| compound | space group | case | functional | remark | specific surface energy [J/m²] |
|---|---|---|---|---|---|
| NbNi3 | P63/mmc | (0001) surface, 8.5 Å film | GGA-PBEsol | - | 2.38 |
| LaPt$_3$Al$_2$ | #63 | (110) facet, 19.0-Å-thick slab | r²SCAN+SOC | doubtful: it includes the strain energy of another functional's geometry | 1.60 |
| Zr$_6$PdTe$_2$ | #189 | (10-10) facet, 13.3-Å-thick slab | PET-MAD-S 1.6 (machine-learned potential) | - | 1.35 |
| Ti6CuTe2 | P-62m | (10-10) surface, 18.3 Å film | HISS | doubtful: it includes the strain energy of another functional's geometry | 1.58 |
| HPN2 | P212121 | (100) surface, 7.0 Å film | HISS | doubtful: it includes the strain energy of another functional's geometry | 2.36 |
| L12 TaRh$_3$ | - | (111) facet, 4.4-Å-thick slab | PET-OMAD-S (machine-learned potential) | - | 2.25 |
| Rh3Si | I4/mcm | (101) surface, 6.5 Å film | GGA-PBEsol | - | 2.28 |
| NbCo | #62 | (001) facet, 7.5-Å-thick slab | GAM | doubtful: it includes the strain energy of another functional's geometry | 2.72 |
| BaZn$_2$Al | #160 | (11-20) facet, 8.7-Å-thick slab | MACE-MPA-0 (machine-learned potential) | - | 0.60 |
| MgAg$_2$TiS$_4$ | #82 | (100) facet, 8.5-Å-thick slab | r²SCAN | - | 0.56 |
| ordered AlP$_{0.2}$As$_{0.2}$Sb$_{0.6}$ | #160 | (11-20) facet, 8.4-Å-thick slab | r²SCAN | - | 0.63 |
| Co$_2$PdNi | #187 | (11-20) facet, 7.7-Å-thick slab | GGA-PBEsol | - | 2.24 |
| Mn3Au4 | I4/mmm | (110) surface, 11.7 Å film | PET-OMat-S (machine-learned potential) | not the ground state | 0.87 |
| Au$_2$Cu$_2$SnSb | #107 | (100) facet, 8.3-Å-thick slab | PET-MAD-S 1.6 (machine-learned potential) | - | 0.82 |
| Ta$_2$Mo$_3$ | #166 | (0001) facet, 9.3-Å-thick slab | EAM (force field) | - | 2.68 |
| SrAg$_2$Te$_2$ | #164 | (10-11) facet, 14.2-Å-thick slab | HISS | doubtful: it includes the strain energy of another functional's geometry | 0.22 |